Computed values

compound & symmetry & case & theory & remark & highest phonon wavenumber at q = 0 (without LO–TO splitting) [cm⁻¹] \\
\hline
TiWC & P31m & - & PET-OMAD-S (machine-learned potential) & without LO-TO splitting & 694 \\
YSH & P63/mmc & -1% biaxial strain in the (11-20) plane & PET-OMat-S (machine-learned potential) & without LO-TO splitting & 1200 \\
Ca3La2 & R-3m & at 2 GPa & DFT (r2SCAN) & without LO-TO splitting & 170 \\
magnesium pyrovanadate (Mg₂V₂O₇) & C2/m & - & DFT (r2SCAN) & without LO-TO splitting & 933 \\
Zr₃Zn & Pm3̄m & - & DFT-PBEsol & without LO-TO splitting & 194 \\
BaAg5 & F-43m & - & vdW-DF & without LO-TO splitting & 176 \\
Ca2Pd3In & R-3m & - & MACE-MPA-0 (machine-learned potential) & without LO-TO splitting & 217 \\
HgZnTe₂ & P4̄m2 & under biaxial strain of -1.5% in the (001) plane & DFT-PBEsol & without LO-TO splitting & 177 \\
Ba₂ZnF₆ & P3̄m1 & uniaxial strain ∥ [0001]: +0.75% & DFT-PBEsol & without LO-TO splitting & 445 \\
Zn2SnSiAs4 & I-42m & +0.8% biaxial strain in the (001) plane & hybrid DFT (HSE06) & without LO-TO splitting & 410 \\
PbLaNaSeTe₂ & Cmcm & - & DFT (r2SCAN) & without LO-TO splitting & 239 \\
GaAlS2Se & Cm & -0.5% biaxial strain in the (100) plane & DFT (r2SCAN) & without LO-TO splitting & 499 \\